First-principles data

PBEsol on HSE06 geometries gives substitutional Ca on the Ga site in wurtzite GaN (charge +1, spin 1, about Cs symmetry, nucleus: Ga with 4 N at 1.92 to 1.96 Å, 1.96 Å from the atom with the most spin, mean of 4 alike) (remark: the isotropic part lacks core polarization) an isotropic ⁶⁹Ga hyperfine coupling a of -28.7 MHz and an axial ⁶⁹Ga hyperfine coupling b (A∥ = a + 2b) of 1.11 MHz.